{"formula": "monoclinic HfO2", "sg": "P21/c", "case": "Ru on Hf's site, net spin 2 μB at charge 0 and 1 μB at charge -1", "xc": "r2SCAN + one-dimensional multiphonon theory with HSE06 coupling", "remark": "the host also self-traps holes; from an extrapolated curve; other routes probably dominate; such values missed their lab check badly, and real capture can be far faster", "direct multiphonon hole capture cross-section at 300 K, charge state -1 [cm²]": 3.2e-19}
{"formula": "GaN", "case": "Pd substituting for Ga, spin state with total moment 3 μB for defect charge 0 and 2 μB for defect charge -1", "xc": "r2SCAN + one-dimensional multiphonon theory with HSE06 coupling", "remark": "from an extrapolated curve; depends on where the coupling is taken; such values missed their lab check badly, and real capture can be far faster", "direct nonradiative multiphonon electron capture cross section at T = 300 K, initial charge state 0 [cm²]": 3.2e-18}
{"formula": "alpha-Al₂O₃", "sg": "R-3c", "case": "O vacancy, spin state with total moment 1 μB for defect charge -1 and 0 μB for defect charge -2", "xc": "HSE06 + one-dimensional multiphonon theory", "remark": "one charge is never the lowest (negative U); such values missed their lab check badly, and real capture can be far faster", "direct nonradiative multiphonon electron capture cross section at T = 300 K, initial charge state -1 [cm²]": 5.9e-22, "direct nonradiative multiphonon electron capture cross section at T = 150 K, initial charge state -1 [cm²]": 1e-23, "direct nonradiative multiphonon electron capture cross section at T = 450 K, initial charge state -1 [cm²]": 6.2e-21, "Cn (300 K, direct multiphonon capture, defect charge q = -1 before capture) [cm³/s]": 1.1e-14, "Ea of the electron capture cross section around 300 K, defect initially in charge state -1 [eV]": 0.16}
{"formula": "diamond cubic Si", "sg": "Fd-3m", "case": "Se on Si's site next to interstitial H, net spin 0 μB at charge +1 and 1 μB at charge 0", "xc": "DD-r2SCAN + one-dimensional multiphonon theory with HSE06 coupling", "remark": "depends on the cell's size; from an extrapolated curve; near or past the s-wave limit, so it only shows fast capture; such values missed their lab check badly, and real capture can be far faster", "direct nonradiative multiphonon electron capture cross section at T = 300 K, initial charge state +1 [cm²]": 1.5e-13}
{"formula": "β-Si₃N₄", "case": "As substituting for N, N site with 3 Si ligands, mean bond length 1.74 Å, net spin moment 1 μB when the charge is -1 and 0 μB when it is -2, metastable geometry at charge -1", "xc": "HSE06 + one-dimensional multiphonon theory", "remark": "one charge is never the lowest (negative U); depends on where the coupling is taken; such values missed their lab check badly, and real capture can be far faster", "direct nonradiative multiphonon electron capture cross section at T = 300 K, initial charge state -1 [cm²]": 1e-19, "direct nonradiative multiphonon electron capture cross section at T = 150 K, initial charge state -1 [cm²]": 4.5e-21, "direct nonradiative multiphonon electron capture cross section at T = 450 K, initial charge state -1 [cm²]": 7.6e-19, "Cn (300 K, direct multiphonon capture, defect charge q = -1 before capture) [cm³/s]": 1.4e-12, "Ea of the electron capture cross section around 300 K, defect initially in charge state -1 [eV]": 0.13}
{"formula": "monoclinic ZrO₂", "sg": "P2₁/c", "case": "In substituting for Zr, spin state with total moment 2 μB for defect charge +1 and 1 μB for defect charge 0", "xc": "HSE06 + one-dimensional multiphonon theory", "remark": "the same atoms are lower as another defect; the host also self-traps holes; from an extrapolated curve; near or past the s-wave limit, so it only shows fast capture; such values missed their lab check badly, and real capture can be far faster", "direct multiphonon hole capture cross-section at 300 K, charge state 0 [cm²]": 2.1e-15, "direct multiphonon hole capture cross-section at 150 K, charge state 0 [cm²]": 9.3e-16, "direct multiphonon hole capture cross-section at 450 K, charge state 0 [cm²]": 3.3e-15, "hole trapping coefficient at 300 K via direct multiphonon emission, trap charge state 0 prior to capture [cm³/s]": 1.3e-08, "Ea(σp) near 300 K, q = 0 before capture [eV]": 0.03}
{"formula": "4H-SiC", "case": "Si vacancy paired with B substituting for Si, Si(h)–Si(h) pair, M = 3 μB (q = -2), M = 2 μB (q = -3), metastable at q = -3", "xc": "DD-r2SCAN + one-dimensional multiphonon theory with HSE06 coupling", "remark": "the spin is unsure; the pair isn't bound at some charges; from an extrapolated curve; such values missed their lab check badly, and real capture can be far faster", "direct nonradiative multiphonon electron capture cross section at T = 300 K, initial charge state -2 [cm²]": 9.2e-20}
{"formula": "InGaZnO4", "sg": "P2/m", "case": "interstitial F, with its cations ordered, net spin 3 μB at charge +2 and 2 μB at charge +1, in a metastable form at charge +1", "xc": "HISS + one-dimensional multiphonon theory with HSE06 coupling", "remark": "the same atoms are lower as another defect; such values missed their lab check badly, and real capture can be far faster", "direct multiphonon hole capture cross-section at 300 K, charge state +1 [cm²]": 3.8e-20}
{"formula": "α-quartz SiO2", "sg": "P3221", "case": "F on O's site, net spin 0 μB at charge +1 and 1 μB at charge 0", "xc": "HSE06 + one-dimensional multiphonon theory", "remark": "one charge is never the lowest (negative U); one vibration describes it poorly; such values missed their lab check badly, and real capture can be far faster", "direct multiphonon hole capture cross-section at 300 K, charge state 0 [cm²]": 1.7e-24, "direct multiphonon hole capture cross-section at 450 K, charge state 0 [cm²]": 7.9e-24, "hole trapping coefficient at 300 K via direct multiphonon emission, trap charge state 0 prior to capture [cm³/s]": 9.7e-18, "Ea(σp) near 300 K, q = 0 before capture [eV]": 0.07}